aqueous Si(CH3)(OCH3)(CH2OC(O)(C(CH3)(=CH2)))-OCH3 (pre-attack state, target bond denoted by the dash) was studied in ωB97M-V/SMD//B3LYP-D4, where its WBI(Si–O_leaving) equals 0.74, its net atomic charge of the silicon centre from intrinsic atomic orbitals equals 1.68 e, its q_IAO(leaving O) equals -0.75 e, its HOMO eigenvalue equals -9.888 eV and its LUMO eigenvalue (state may have diffuse character) equals 0.735 eV.
Within ωB97M-V/SMD//B3LYP-D4, the first intermediate in the aqueous cleavage of the Si-O bond of SiH2(OSiH3)-OSiH3 (a cluster model of hydrogen silsesquioxane) by HF with H3O⁺ (3 further explicit waters, etchant at 1 mol/L, its parts already together, associative path; at this point: adduct) is found to have a WBI(Si–O_leaving) of 0.49, a net atomic charge of the silicon centre from intrinsic atomic orbitals of 1.35 e, a q_IAO(leaving O) of -0.96 e and a Wiberg index of the Si–F bond just formed of 0.39.
Within ωB97M-V/SMD//B3LYP-D4, the first transition state in the aqueous cleavage of the Si-O bond of Si(OSiH3)2(OH)-OH (a cluster model of SiO2) by HF (3 further explicit waters, etchant at 1 mol/L, associative path; at this point: Si-F forms and H transfer) is found to have a WBI(Si–O_leaving) of 0.69, a net atomic charge of the silicon centre from intrinsic atomic orbitals of 1.90 e, a q_IAO(leaving O) of -0.88 e and a Wiberg bond order (WBO) of the forming silicon–fluorine bond of 0.25.
Within ωB97M-V/SMD//B3LYP-D4, the first intermediate in the aqueous cleavage of the Si-O bond of SiF2-O in the ring SiF2O(SiH2O)4 (a cluster model of SiO2) by water (helped by H3PO4) (3 further explicit waters, etchant at 1 mol/L, associative path; at this point: adduct) is found to have a WBI(Si–O_leaving) of 0.62, a net atomic charge of the silicon centre from intrinsic atomic orbitals of 1.94 e and a q_IAO(leaving O) of -0.99 e.
the first transition state in the aqueous cleavage of the Si-O bond of Si(OH)2F-OSiH3 (a cluster model of SiO2) by H2PO4⁻ (3 further explicit waters, etchant at 1 mol/L, associative path; at this point: Si-O forms) was studied in ωB97M-V/SMD//B3LYP-D4, where its WBI(Si–O_leaving) equals 0.72, its net atomic charge of the silicon centre from intrinsic atomic orbitals equals 1.95 e, its q_IAO(leaving O) equals -1.02 e and its Wiberg bond order (WBO) of the forming silicon–oxygen bond equals 0.19.
the first transition state in the aqueous cleavage of the Si-O bond of Si(OH)3-OAl(OH)3⁻ (a cluster model of a silicate of Al) by HF with H3O⁺ (3 further explicit waters, etchant at 1 mol/L, its parts already together, associative path; at this point: Si-F forms) was studied in ωB97M-V/SMD//B3LYP-D4, where its WBI(Si–O_leaving) equals 0.76, its net atomic charge of the silicon centre from intrinsic atomic orbitals equals 1.90 e, its q_IAO(leaving O) equals -1.07 e and its Wiberg bond order (WBO) of the forming silicon–fluorine bond equals 0.24.
Within ωB97M-V/SMD//B3LYP-D4, the second transition state in the aqueous cleavage of the Si-O bond of Si(CH3)(OH)2-OSiH3 (a cluster model of a low-k organosilicate) by HF with H3O⁺ (3 further explicit waters, etchant at 1 mol/L, its parts already together, associative path; at this point: H transfer) is found to have a WBI(Si–O_leaving) of 0.43, a net atomic charge of the silicon centre from intrinsic atomic orbitals of 1.84 e and a q_IAO(leaving O) of -0.92 e.
the first intermediate in the aqueous cleavage of the Si-O bond of SiF3-OSi(OH)3 (a cluster model of SiO2) by HF (3 further explicit waters, etchant at 1 mol/L, associative path; at this point: adduct) was studied in ωB97M-V/SMD//B3LYP-D4, where its WBI(Si–O_leaving) equals 0.67, its net atomic charge of the silicon centre from intrinsic atomic orbitals equals 2.06 e and its q_IAO(leaving O) equals -1.03 e.
Within ωB97M-V/SMD//B3LYP-D4, the second intermediate in the aqueous cleavage of the Si-O bond of Si(NH2)2(OH)-OSiH3 (a cluster model of silicon oxynitride) by HF2⁻ (3 further explicit waters, etchant at 1 mol/L, associative path; at this point: adduct) is found to have a WBI(Si–O_leaving) of 0.56, a net atomic charge of the silicon centre from intrinsic atomic orbitals of 1.82 e, a q_IAO(leaving O) of -1.04 e and a Wiberg index of the Si–F bond just formed of 0.49.
Within ωB97M-V/SMD//B3LYP-D4, the second intermediate in the aqueous cleavage of the Si-O bond of Si(OSiH3)F2-OSiH3 (a cluster model of SiO2) by water (helped by H2PO4⁻) (3 further explicit waters, etchant at 1 mol/L, associative path; at this point: adduct) is found to have a WBI(Si–O_leaving) of 0.70, a net atomic charge of the silicon centre from intrinsic atomic orbitals of 1.93 e and a q_IAO(leaving O) of -1.02 e.
the fourth transition state in the aqueous cleavage of the Si-O bond of Si(OH)3-OGa(OH)2(H2O) (a cluster model of a silicate of Ga) by water (helped by H3PO4) (3 further explicit waters, etchant at 1 mol/L, associative path; at this point: Si-O breaks) was studied in ωB97M-V/SMD//B3LYP-D4, where its WBI(Si–O_leaving) equals 0.21, its net atomic charge of the silicon centre from intrinsic atomic orbitals equals 1.91 e and its q_IAO(leaving O) equals -0.85 e.
Within ωB97M-V/SMD//B3LYP-D4, the first transition state in the aqueous cleavage of the Si-O bond of SiF3-OSi(OH)3 (a cluster model of SiO2) by water (helped by NH4⁺) (3 further explicit waters, etchant at 1 mol/L, associative path; at this point: Si-O forms) is found to have a WBI(Si–O_leaving) of 0.75, a net atomic charge of the silicon centre from intrinsic atomic orbitals of 2.08 e, a q_IAO(leaving O) of -1.02 e and a Wiberg bond order (WBO) of the forming silicon–oxygen bond of 0.23.